Calculated properties

TaN (P-62m), He migration by the interstitial mechanism by RPBE on rescaled r2SCAN geometries (remark: not checked against measurements) → Em along [001] (no ZPE) 0.12 eV, activation energy for migration parallel to [001] including r2SCAN zero-point energy 0.14 eV
Ti5Si3 (#193), migration of the Ar interstitial by r2SCAN+rVV10 on rescaled r2SCAN geometries (remark: not checked against measurements) → Em along [001] (no ZPE) 2.27 eV, activation energy for migration parallel to [001] including r2SCAN zero-point energy 2.27 eV